formula; space group; system; theory; remark; result; observed
w-AlN:Er with Er at 8.33% of cation sites; -; stress-free, one quasi-random Al44Er4N48 cell, single domain; LDA; not checked against measurements; "elastic constant C11 353 GPa; elastic constant C12 145 GPa; elastic constant C13 122 GPa; elastic constant C33 317 GPa; elastic constant C44 105 GPa"; -
single Ga atom on freestanding pristine monolayer MoS2 in the 1H phase; -; where it lands; r2SCAN+rVV10; -; "Bader charge of Ga 0.68 e; shortest Ga-S distance 2.65 Å"; -
cubic copper; Fm-3m, cubic; vacancy-assisted Fe migration, on Cu's site, paired with a vacancy of Cu; r²SCAN; this method missed its lab check on differences between solutes; "activation energy of diffusion with equilibrium vacancies 1.93 eV; activation energy of diffusion at a fixed vacancy concentration 0.77 eV"; -
corundum (alumina); -; H_{i}–H_{i} pair, charge +1, spin 1/2, about C1 symmetry, nucleus: H with 1 O at 1.06 Å and 1 H at 1.14 Å, part of the defect, 1.14 Å from the atom with the most spin; r2SCAN on HSE06 geometries; this charge is never the stable one; "isotropic ¹H hyperfine coupling a 65.2 MHz; axial ¹H hyperfine coupling b (A∥ = a + 2b) 46.6 MHz; net spin on the atom (in its Voronoi cell) 0.083 electrons"; -
tetragonal (P42/nmc) ZrO2:Y with Y at a cation-site fraction of 6.25% and compensating V_O at an O-site fraction of 1.56%; -; clamped to the polar phase's (111) plane at +1% biaxial strain, in its own lowest orientation, one quasi-random Zr30Y2O63 cell; LDA; not checked against measurements; "shortest edge of the pseudocubic cell 5.061 Å; middle edge of the pseudocubic cell 5.073 Å; longest edge of the pseudocubic cell 5.143 Å"; -
zinc-blende ZnSe; F-43m; Ni on Zn's site, net spin 2 μB at charge 0 and 1 μB at charge -1; HISS; this method missed its lab check; "transition level above valence band (0/-1) 1.97 eV; transition level below conduction band (0/-1) 0.89 eV"; ZnSe (F-43m): defect level above the valence band = 1.85 eV (for Ni, single acceptor (0/-))
one Mg atom on free-standing monolayer 1H-TaS2 with two S vacancies, one in each face and as close as they can be; -; at the transition state for passing through; rev-vdW-DF2; -; "distance from the sheet's mid-plane 0.74 Å; Bader charge of Mg 1.39 e; Hirshfeld moment of Mg 0.00 μB; net spin moment 0 μB; shortest Mg-S distance 2.50 Å; shortest Mg-Ta distance 2.99 Å"; -
otherwise H-covered Si(001)-2×1, strained by +1.5% in its plane; -; reaction Cl* + H* → HCl(g) (recombinative desorption) at the two atoms of one dimer (Si-Cl and Si-H), 2.44 nm² cell; HSE06-D3(BJ)//r2SCAN+rVV10; "r2SCAN+rVV10 missed its lab check on barriers; a bare dimer is flat rather than buckled in some state; no saddle was found; on this stretched face a flat dimer may be lower"; activation barrier 3.00 eV; -
C(ads) on Mo(110) predosed with O to 6.2 atoms per nm²; -; 1.12 nm² cell; rev-vdW-DF2; the layer rearranges into a higher form than its reference, and a lower one may exist; shortest bond from adsorbate C to surface Mo 1.99 Å; -
titanium-doped ZrO2, antipolar orthorhombic phase (Pbca), dopant concentration 6.25% of cation sites; -; clamped to the polar phase's (001) plane at -2% biaxial strain, in its own lowest orientation, one quasi-random Zr30Ti2O64 cell; HSE06 on r2SCAN+rVV10 geometries; not checked against measurements; "highest filled level relative to the polar Pca21 film's (aligned at the anions) -0.12 eV; lowest empty level relative to the polar Pca21 film's (aligned at the anions) -0.23 eV"; -
4H-SiC(000-1) covered by adsorbed hydrogen; -; neutral O atom on C's site, 0.98 nm² cell; HSE06-D3(BJ)//r2SCAN+rVV10; "includes a rearrangement of the surface; its k-points omit Γ, so the gap may be too wide"; "calculated gap of the thin slab with its surface states (with O in the fifth atomic layer) 1.26 eV; highest occupied level of the slab (with O in the fifth atomic layer, relative to vacuum) -1.98 eV; lowest unoccupied level of the slab (with O in the fifth atomic layer, relative to vacuum) -0.72 eV"; -
polar orthorhombic (Pca21) Hf0.5Zr0.5O2 with Y on 6.25% of the cation sites and compensating vacancies on 1.56% of the O sites; -; (001) film at -3% biaxial strain, one quasi-random Hf15Zr15Y2O63 cell, single domain, axis 1 the long one and 3 along the polarization as counted from fluorite; LDA; "not checked against measurements; functionals disagree widely"; piezoelectric constant d33,f of a clamped film (along its normal) -1.89 pm/V; -
a free-standing (10-10) film of 6 cation layers cut from wurtzite (P63mc) GaN; -; 2×1 cell, with 3 H2O taken up on each face per 33 Å² cell; r2SCAN on r2SCAN+rVV10 geometries; the same calculation in r2SCAN+rVV10 missed its lab check; "surface energy (mean of both faces, relative to the crystal and free H2O at 0 K) -0.93 J/m²; energy change from the bare film (per H2O taken up, negative if favorable) -1.931 eV"; -
reduced-density amorphous InGaZnO4 (ρ = 4.75 g cm⁻³); -; "O atom (neighbours Ga at 1.83 Å (which has 4 O), Ga at 1.87 Å (4 O), Zn at 2.02 Å (4 O); 2.53 Å from the defect) at an O vacancy holding one H (charge -1; as H on metal; the missing O was bonded to 2 In and 1 Zn; nearest metals In at 2.1 Å, In at 2.1 Å, Zn at 2.2 Å, Zn at 2.7 Å and Zn at 3.6 Å)"; HSE06 ΔSCF on r2SCAN geometries; "not checked against measurements; a learned potential made the glass; metals trap two of the electrons, and in HSE06 such forms are almost never as stable as charge +1; without the cell's charged background, about 0.2 eV higher per unit of positive charge"; core-level O 1s binding-energy shift (relative to its element's mean in the defect-free film) -0.12 eV; -
the reactant complex of the gas-phase reaction CoCp(CO) + SiH(OSiH3)3 → CoH(Si(OSiH3)3)Cp(CO); -; "triplet; second reactant: a molecular model of a hydride; surface modeled: silica"; PW6B95-D3(BJ)//ωB97X-D3(BJ); not checked against measurements; enthalpy at 298 K relative to the separated reactants -45.3 kJ/mol; -
fluorosilicate glass (SiOF) with 7 atomic percent fluorine (model composition Si36F8O68); -; one HF molecule, at one cell's lowest site, centred 2.76 Å from the nearest atom of the undisturbed glass, closest contact H to O 1.72 Å; r2SCAN+rVV10; "not checked against measurements; the glass is a bond-switching model"; "solution energy (from the free gas, negative if bound) -0.54 eV; zero-point correction to the solution energy 0.07 eV"; -